Calculations on tetragonal CaScSe₂ (space group P4/mmm) with HSE03 yield a density of states within about 0.4 eV of the Fermi level of 0.372 states/eV per atom. Calculations on a neutral missing Pt atom (v_Pt) (site 1 of 4) in tetragonal Hf₂Pt₉Bi (space group P4/mmm) (24-site supercell) with optPBE-vdW yield a density of states within about 0.4 eV of the Fermi level of 0.439 states/eV per atom. Calculations on Ni substituting for Co (6-fold site) in Hf4Co7Ge6 (space group Im-3m) (1 in 14) with DFT-r2SCAN yield a density of states within about 0.4 eV of the Fermi level of 0.512 states/eV per atom. With r²SCAN+rVV10, we obtain for Mo on the Co site (Mo_Co) in C15 TiCo₂ (space group Fd-3m) (sublattice concentration 1/16) a density of states within about 0.4 eV of the Fermi level of 1.271 states/eV per atom.